First-principles data

transition state of the gas-phase oxidative addition Rh(acac)(CO) + SiH2Cl2 → Rh(SiH2Cl)(acac)Cl(CO), singlet path, step 2 of 2; acac: acetylacetonate by ωB97X-D3(BJ) → magnitude of the imaginary frequency 44 cm-1, total Hirshfeld charge on the first reactant's atoms 0.11 e
activated complex through which SiH3N(CH3)2 and AlCl3 exchange ligands in the gas phase to form SiH2ClN(CH3)2 and AlHCl2, singlet path by ωB97X-D3(BJ) → magnitude of the imaginary frequency 129 cm-1, Si-Al distance (additional bond between the two reactants) 2.87 Å, Si-Al Mayer bond order (additional bond between the two reactants) 0.17, total Hirshfeld charge on the first reactant's atoms 0.12 e
transition state of the gas-phase reaction HfCpCl3 + Si(NH2)3 → HfCpCl2 + SiCl(NH2)3, doublet path; second reactant: a molecular model of a K centre, which is a threefold Si with an unpaired electron; surface modeled: silicon nitride by ωB97X-D3(BJ) (remark: another of the model's groups binds in the highest saddle, which may lie too low) → magnitude of the imaginary frequency 213 cm-1, Hf-Si distance (additional bond between the two reactants) 2.74 Å, Hf-Si Mayer bond order (additional bond between the two reactants) 0.44, Hf-N distance (additional bond between the two reactants) 2.40 Å, Hf-N Mayer bond order (additional bond between the two reactants) 0.43, total Hirshfeld charge on the first reactant's atoms -0.26 e
transition state of the gas-phase silylation Cu(Me-amd) + SiH4 → Cu(SiH3) + HMe-amd, singlet path; HMe-amd: N,N'-dimethylacetamidine, Me-amd: N,N'-dimethylacetamidinate by ωB97X-D3(BJ) → magnitude of the imaginary frequency 1118 cm-1, Cu-H distance (additional bond between the two reactants) 1.64 Å, Cu-H Mayer bond order (additional bond between the two reactants) 0.38, total Hirshfeld charge on the first reactant's atoms 0.12 e
transition state for the gas-phase silylation reaction GeH4 + SiH4 → GeH3SiH3 + H2, singlet path by ωB97X-D3(BJ) → magnitude of the imaginary frequency 1657 cm-1, Ge-H distance (additional bond between the two reactants) 3.03 Å, Ge-H Mayer bond order (additional bond between the two reactants) 0.13, H-Si distance (additional bond between the two reactants) 1.63 Å, H-Si Mayer bond order (additional bond between the two reactants) 0.42, total Hirshfeld charge on the first reactant's atoms 0.06 e
transition state for the gas-phase protolysis reaction TiF4 + HCOOH → Ti(HCOO)F3 + HF, singlet path by ωB97X-D3(BJ) → magnitude of the imaginary frequency 142 cm-1, total Hirshfeld charge on the first reactant's atoms -0.03 e
the transition state of the gas-phase protolysis SiH2Cl2 + N2H4 → SiH2ClNHNH2 + HCl, singlet path by ωB97X-D3(BJ) → magnitude of the imaginary frequency 220 cm-1, total Hirshfeld charge on the first reactant's atoms -0.24 e
the transition state of the gas-phase protolysis SiH2I2 + N2H4 → SiH2INHNH2 + HI, singlet path by ωB97X-D3(BJ) → magnitude of the imaginary frequency 47 cm-1, total Hirshfeld charge on the first reactant's atoms -0.29 e
transition state of the gas-phase reaction CH3C(O)OH + Si(NH2)(OSiH3)3 → NH3 + Si(OSiH3)3(OC(O)(CH3)), singlet path; second reactant: a molecular model of an amino group on oxide; surface modeled: silicon oxynitride by ωB97X-D3(BJ) → magnitude of the imaginary frequency 147 cm-1, total Hirshfeld charge on the first reactant's atoms -0.13 e
transition state of the gas-phase oxidative addition Rh(EtCp) + SiH4 → RhH(EtCp)(SiH3), triplet path, step 2 of 2 by ωB97X-D3(BJ) → magnitude of the imaginary frequency 861 cm-1, total Hirshfeld charge on the first reactant's atoms 0.25 e, net spin population on the first reactant's atoms 1.88
transition state of the gas-phase reaction Ru(cymene) + Si(OH)4 → RuH(OSi(OH)3)(cymene), singlet path; second reactant: a molecular model of a silanol, in a model with no Si-H; surface modeled: silica; cymene: p-cymene by ωB97X-D3(BJ) (remark: another of the model's groups binds in the highest saddle, which may lie too low) → magnitude of the imaginary frequency 1084 cm-1, Ru-Si distance (additional bond between the two reactants) 2.68 Å, Ru-Si Mayer bond order (additional bond between the two reactants) 0.12, Ru-O distance (additional bond between the two reactants) 2.27 Å, Ru-O Mayer bond order (additional bond between the two reactants) 0.26, total Hirshfeld charge on the first reactant's atoms 0.12 e
transition state of the gas-phase reaction Si(CH3)3(NHSi(CH3)3) + Si(O)(OSiH3)3 → Si(CH2)(CH3)2(NHSi(CH3)3) + Si(OH)(OSiH3)3, doublet path; second reactant: a molecular model of a non-bridging oxygen, which is an Si-O radical; surface modeled: silica by ωB97X-D3(BJ) → magnitude of the imaginary frequency 312 cm-1, total Hirshfeld charge on the first reactant's atoms 0.12 e, net spin population on the first reactant's atoms 0.27
transition state of the gas-phase silylation MoH2Cp2 + SiH4 → MoH(SiH3)Cp2 + H2, singlet path by ωB97X-D3(BJ) → magnitude of the imaginary frequency 1035 cm-1, H-Si distance (additional bond between the two reactants) 1.78 Å, H-Si Mayer bond order (additional bond between the two reactants) 0.25, total Hirshfeld charge on the first reactant's atoms 0.39 e
transition state of the gas-phase ligand exchange WH2Cp2 + SiH2Cl2 → WHCp2Cl + SiH3Cl, singlet path by ωB97X-D3(BJ) → magnitude of the imaginary frequency 256 cm-1, W-Si distance (additional bond between the two reactants) 3.53 Å, W-Si Mayer bond order (additional bond between the two reactants) 0.15, total Hirshfeld charge on the first reactant's atoms 0.52 e
the transition state of the gas-phase abstraction Ru(C2H5)Cp(CO)2 + OH → Ru(C2H4)Cp(CO)2 + H2O, doublet path by ωB97X-D3(BJ) → magnitude of the imaginary frequency 400 cm-1, total Hirshfeld charge on the first reactant's atoms 0.09 e, net spin population on the first reactant's atoms 0.30
activated complex through which MoO2Cl2 and Zn(C2H5)2 exchange ligands in the gas phase to form MoO2(C2H5)Cl and Zn(C2H5)Cl, singlet path by ωB97X-D3(BJ) → magnitude of the imaginary frequency 102 cm-1, total Hirshfeld charge on the first reactant's atoms -0.02 e